Compound  Space group  Method  N(E_F) [per eV per atom]
cubic Y4Ga12Al  Im-3m, no. 229  DFT (r2SCAN)  0.41
monoclinic Pt3Ge  C2/m, no. 12  DFT (r2SCAN)  0.18
orthorhombic CrAu14Ge  Amm2, no. 38  DFT (r2SCAN)  0.33
Ti2NiPdCu2In2  P-4m2  DFT (r2SCAN)  0.46
orthorhombic TiPdCu2  Pmmn, no. 59  DFT (r2SCAN)  0.59
tetragonal Cr2Mn3Ga  P4/mmm, no. 123  DFT (r2SCAN)  0.63
orthorhombic NbV5Ga2  Pbam, no. 55  DFT (r2SCAN)  0.77
V12AlAs3  Pmmm  DFT (r2SCAN)  1.10
Ba2AuZnSn2  P-6m2  DFT (r2SCAN)  0.53
tetragonal Th5PSe4  I4/mmm, no. 139  r2SCAN+rVV10  0.64
Pd3PtSb  C2/m  DFT (r2SCAN)  0.47
NiAu5Zn6  Immm  DFT (r2SCAN)  0.27
orthorhombic Hf6FeCo5  Immm, no. 71  DFT (r2SCAN)  0.39
monoclinic Ag3GeSe2S2  C2, no. 5  DFT (r2SCAN)  0.91
Cu2Sb-type dimanganese antimonide  -  DFT (r2SCAN)  0.53
tetragonal BaY2Zn3  P4/mmm, no. 123  DFT (r2SCAN)  0.75
orthorhombic dinickel germanide  Pmmn, no. 59  DFT (r2SCAN)  0.36
tetragonal BaRh2In2  I4/mmm, no. 139  DFT (r2SCAN)  0.24
monoclinic YGa4  P21/m, no. 11  DFT (r2SCAN)  0.23
Sr2Ca5Sn3N2  Cmmm  DFT (r2SCAN)  0.086
tetragonal TiNiIr2  P4/mmm, no. 123  DFT (r2SCAN)  0.54
orthorhombic Cu6AlSn  Pmm2, no. 25  DFT (r2SCAN)  0.28
Hf3Cu4Ga4  Immm  DFT (r2SCAN)  0.29
BaMgCu2Si2  P-3m1  DFT (r2SCAN)  0.48
BaCoAs2  Fmm2  DFT (r2SCAN)  0.40
tetragonal La2Ni3InGe4  P-4m2, no. 115  DFT (r2SCAN)  0.42
orthorhombic Bi3AuO7  C2221, no. 20  DFT (r2SCAN)  0.15
orthorhombic In2VF4  Pbam, no. 55  r2SCAN+U  0.021
tetragonal MgTi2In4  I4/mmm, no. 139  DFT (r2SCAN)  0.35
hexagonal Sc3MnIn3Ge2  P-62m, no. 189  DFT (r2SCAN)  0.45
tetragonal WNi12Ge3  P4/mmm, no. 123  DFT (r2SCAN)  0.58
tetragonal MnCoGe4  I4/m, no. 87  DFT (r2SCAN)  0.23